According to HISS, S on O's site next to Sn on Si's site in alpha-quartz SiO2 in P3221 (net spin 1 μB at charge +3 and 0 μB at charge +2, in a metastable form at charge +2) (remark: it has rearranged away from the named sites; one charge is never the lowest (negative U); an unsure charge correction; such values missed their lab check) has a relaxation energy in charge state +3, from the equilibrium geometry of charge state +2 of 1.64 eV, a mean number of phonons emitted (Huang–Rhys factor) on relaxing in charge state +3 from the charge +2 geometry of 63, an effective vibrational energy ħΩ of the charge +3 state along the +3/+2 configuration coordinate of 22 meV, a relaxation energy in charge state +2, from the equilibrium geometry of charge state +3 of 1.56 eV, a mean number of phonons emitted (Huang–Rhys factor) on relaxing in charge state +2 from the charge +3 geometry of 62 and an effective vibrational energy ħΩ of the charge +2 state along the +3/+2 configuration coordinate of 21 meV. According to rev-vdW-DF2, the reaction SiHF3* → SiF3* + H* on Co/Si-terminated CoSi2(110) (remark: it probably has a faster way to split) has a transition-state Si–H bond length for the bond being broken of 1.60 Å, a ν‡ (magnitude of the imaginary frequency, fixed slab) of 183 cm^-1, a q_ads(TS), net Bader charge of -0.26 e and a ΔE_ZPE‡ for the forward reaction of -0.09 eV. At the RPBE//rev-vdW-DF2 level, the reaction Ta((CH3)3CN)(N(CH3)2)3* → Ta(N(CH3)2)3* + (CH3)3CN* on N-terminated ε-TaN(10-11) (remark: a much lower path may exist) shows an activation barrier relative to the adsorbed reactant of 1.41 eV and an Ea,app (from the gas-phase reactant) of 0.37 eV. At the PW6B95-D3(BJ)//ωB97X-D3(BJ) level, the silyl-transfer reaction Sn(CH3)4 + Si2H6 → Sn(SiH3)(CH3)3 + SiH3CH3 in the gas phase (remark: not checked against measurements) shows a molar reaction enthalpy ΔrH at T = 298 K of -38.4 kJ/mol. According to optB88-vdW//rev-vdW-DF2, H2 on the Al-terminated (10-11) surface of Ni2Al3 (remark: the same calculation in rev-vdW-DF2 missed its lab check) has an E_ads (negative if bound) of -0.06 eV. According to HSE06-D3(BJ)//r²SCAN+rVV10, the reaction O-Hf(OtBu)3* + H2O → O-Hf(OH)(OtBu)2* + tBuOH (co-reactant's ligand exchange; following O-H* + Hf(OtBu)4 → O-Hf(OtBu)3* + tBuOH; the grafted Hf is bonded to two O of the surface) on hydroxylated monoclinic HfO2(-111), with 2.3 terminal OH and 2.3 bridging OH per nm² (1.31 nm² cell) (remark: not checked against measurements) has a precursor-state adsorption energy before reaction (negative = bound) of -1.27 eV, a reaction energy after desorption of the gaseous product, relative to the separated reactants of -0.15 eV, an E_rxn with the gaseous product still adsorbed, relative to the separated reactants of -1.43 eV and a product desorption energy of 1.29 eV. At the DFT-r2SCAN level, an O atom (bonded to 3 In; to 4 In without the defect; 3.56 Å from the defect) at interstitial H (charge -1; as a hydroxyl; nearest metals In at 2.5 Å, In at 2.6 Å, In at 2.8 Å, In at 2.9 Å and In at 3.3 Å) in non-crystalline In2O3 (remark: not checked against measurements; a learned potential made the glass; it may ionize in a larger cell; metals trap two of the electrons, and in HSE06 such forms are almost never as stable as charge +1; without the cell's charged background, about 0.2 eV higher per unit of positive charge; with the core hole its sign may differ) shows an O 1s binding energy shift in the initial-state approximation, relative to the O mean in the pristine film of -0.54 eV and an initial-state O 1s core-level binding energy shift relative to the same atom in the defect-free structure of -0.43 eV. According to r²SCAN+rVV10, the band of the Si-H stretch of SiH bonded to three Si (one mode per cell) beside the reacting site before the step Si2H6(g) → SiH3* + SiH3* (at two bonded surface atoms (bare Si and bare Ge)) on otherwise H-covered Si(110) (1.3 nm² cell) has a harmonic normal-mode frequency of 2140 cm^-1, a band position with Morse anharmonic correction of 2059 cm^-1 and a vibrational wavenumber in the harmonic approximation with hydrogen exchanged for deuterium of 1539 cm^-1. At the HISS level, a hydrogen–fluorine defect pair (H_{i}–F_{O}) in ordered Hf0.5Zr0.5O2 in Pc (on the O sublattice with 1 Hf and 2 Zr neighbours, average bond length 2.11 Å, total magnetization 0 μB for q = +2 and 1 μB for q = +1) (remark: one charge is never the lowest (negative U); the pair isn't bound at some charges; from an extrapolated curve; such barriers missed their lab check, and real ones can be far lower) shows a classical thermal barrier for electron capture from the 1D configuration-coordinate model, starting charge state +2 of 0.01 eV and a non-radiative electron-capture barrier by Marcus theory, starting from charge state +2 of 0.02 eV. According to rev-vdW-DF2, MoCp(CO)2(NO) adsorbed on Mo(321) precovered with 6.6 CO per nm² (1.67 nm² cell) has an adsorbate net charge from Bader charge analysis of -3.00 e, a work function change upon adsorption, ΔΦ of -0.44 eV and a highest adsorbate normal-mode frequency (harmonic approximation) of 3185 cm^-1. According to r²SCAN+rVV10, Nb on W's site beside Cl on S's site in free-standing monolayer 2H-WS2 (remark: such values missed their lab check) has an acceptor ionization energy (0/−) of 2.27 eV, a (0/−) thermodynamic transition level below the conduction band edge of -0.29 eV and a CTL (0/-1) w.r.t. vacuum of -3.68 eV. According to DFT-HSE06, interstitial Ga in zinc-blende GaP in F-43m (net spin 0 μB at charge +1 and 1 μB at charge 0) (remark: one charge is never the lowest (negative U)) has a (+/0) thermodynamic transition level above the valence band edge of 2.09 eV and a donor ionization energy (+/0) of 0.17 eV. According to ωB97M-V/SMD//B3LYP-D4, the GeO2 model cluster Ge(OH)3-OGe(OH)3 at the first transition state of its germanium–oxygen bond cleavage by H3PO4 in aqueous medium (4 further explicit waters, etchant at 1 mol/L, associative path; at this point: Ge-O forms) has a bond order (Wiberg) of the Ge–O linkage to the departing fragment of 0.68, an IAO charge on the central Ge atom of 1.75 e, an IAO atomic charge on the departing O atom of -0.92 e and a forming-bond Ge–O Wiberg index of 0.22. At the r²SCAN+rVV10 level, perovskite BaZrO3 with 2 Bi for Ba and 1 Ba vacancy in 8 formula units (lowest arrangement found, stress-free, space group P4mm) (remark: not checked against measurements) shows a maximum displacement of oxygen atoms from their ideal sites of 0.29 Å. According to DFT-HSE06, interstitial O in amorphous In-Ga-Zn oxide (In:Ga:Zn = 2:1:1) (at a site where it rests at charge 0 as a peroxide ion, with O bonded to Ga at 2.01 Å, In at 2.18 Å, and O bonded to In at 2.20 Å, In at 2.21 Å, In at 2.60 Å) (remark: a learned potential made the glass; not checked against measurements, and a related check on crystals missed; a single hole may be bound too weakly; one site in one model; includes a lasting rearrangement of the glass) has a (−/2−) thermodynamic transition level below the conduction band edge of 1.30 eV and a (−/2−) thermodynamic transition level above the valence band edge of 1.16 eV. According to HSE06+D3(BJ)//r²SCAN+rVV10, Nb_2/α-Al2O3(0001) (clean surface) (minimum-energy configuration found, non-reacted with the surface) (remark: the same calculation in r2SCAN+rVV10 missed its lab check) has an Eb = [n E_adatom/slab − E_cluster/slab − (n − 1) E_slab]/n of 0.67 eV, an adatom detachment energy (one atom, final state an isolated adatom) of 1.34 eV and an average energy per atom needed to remove all atoms of the cluster from the surface to vacuum as free atoms of 3.87 eV. At the harmonic transition-state theory on RPBE//rev-vdW-DF2 level, the dissociation of adsorbed MoP(PF3)4 into adsorbed Mo(PF3)4 and P on Mo/N-terminated β-Mo2N(001) (remark: only an estimate, as no saddle converged) shows a log10 of the backward rate constant in site⁻¹ s⁻¹ at 300 °C and unit coverages of 1.3. At the rev-vdW-DF2 level, the band of the Al-Cl stretch of Cl bonded to Al (one mode per cell) at the reacting site after the step O-AlCl2* + H2O → O-AlCl(OH)* + HCl (earlier: AlCl3 monomer binds at O-H and loses Cl as HCl) on amorphous InGaZnO4 surface carrying 6.9 × 10¹⁴ OH/cm² (cell area 1.2 nm²) (remark: such values missed their lab check in r2SCAN+rVV10; one small patch, and a learned potential made the glass; the product may have lower forms) shows a harmonic normal-mode frequency of 513 cm^-1. At the DFT-r2SCAN level, an O atom (bonded to 1 In and 3 Zn; 3.57 Å from the defect) at interstitial H (charge +1; as a hydroxyl; nearest metals Zn at 2.4 Å, Zn at 2.4 Å, Zn at 2.5 Å, Zn at 2.5 Å and In at 3.0 Å) in non-crystalline In-Zn oxide of metal composition In:Zn = 1:3 (remark: not checked against measurements; a learned potential made the glass; includes a lasting rearrangement of the glass; without the cell's charged background, about 0.2 eV higher per unit of positive charge; with the core hole its sign may differ) shows an O 1s binding energy shift in the initial-state approximation, relative to the O mean in the pristine film of -0.25 eV and an initial-state O 1s core-level binding energy shift relative to the same atom in the defect-free structure of -0.35 eV. At the PBE0-D3(BJ)//ωB97X-D3(BJ) level, the gas-phase dissociative ionization e⁻ + Se(NH2)(NEt2) → Se(NH2)⁺ + NEt2 + 2 e⁻ (remark: not checked against measurements) shows a thermochemical threshold at 0 K of 10.42 eV. At the LAK on r²SCAN geometries level, MgZnO2 (Pmc2₁) with Si replacing 3.12% of the Mg atoms, a dopant density of 6.6×10²⁰ cm⁻³ (neutral dopants arranged periodically in an ordered alloy, fixed undoped r2SCAN cell, without spin-orbit interaction) (remark: the same calculation in HSE06 missed its lab check) shows an electron optical mass of 0.505 m_e and a plasma energy Ep without background dielectric screening of 1.90 eV. According to PBEsol (partly with r²SCAN force constants) + T-matrix, an antimony dopant on a boron site (Sb_{B}) in cubic BP (charge-neutral) (remark: not checked against measurements; rough, as its electronic state depends on the k-points) has a f_res,min from the phonon scattering phase shifts, sharp or broad resonance of 2.2 THz. According to PBEsol ΔSCF on r²SCAN+rVV10 geometries, a surface As atom (bonded to 3 Ga, and to Ga of the adsorbate; 0.2 Å below the adsorbate-free surface's top heavy atom; one of 2 alike) beside reacted GaEt3 (split into C4H10Ga (on As) and C2H5 (on Ga)) on clean GaAs(110) surface (coverage 0.74 × 10¹⁴ cm⁻²) (remark: its lab check passed, but had no case like this; its calibration, in a metal, may not carry over; other products may be lower) has an As 3d5/2 core ionization energy (relative to the vacuum level of the surface with no adsorbate, calibrated using one experimental peak) of 45.74 eV. According to DD-r²SCAN, a nitrogen–calcium defect pair (N_{O}–Ca_{Zr}) in m-ZrO2 (most stable configuration of each charge state) (remark: not checked against measurements) has an Ω_rel for q = +1 with EF at the valence-band maximum of 11.3 Å³ and a relaxation volume (charge state +1, electron reservoir at the CBM) of 11.6 Å³.